Simulation summary

An O atom (bonded to 2 In and 1 Zn at 1.89 to 2.14 Å) in InGaZnO$_{4}$ (amorphous, quench rate = 3 K/ps) (no defects, quench #4) was studied in r²SCAN with semicore states (remark: such values missed their lab check; a learned potential made the glass), where its nuclear quadrupole coupling constant C_Q of ¹⁷O equals 5.44 MHz.